First-principles data

crystal & case & theory & remark & mean H-Br ICOHP (added H bonded to 1 Br) [eV] & mean H-Br bond order ICOBI (added H bonded to 1 Br) \\
\hline
(010) surface of α-MoO$_{3}$ with 1.5 HBr per nm² adsorbed on the clean surface & surface unit cell of 1.29 nm² & r2SCAN+rVV10 & from a provisional projection; the slab may be too thin & -6.90 & 0.92 \\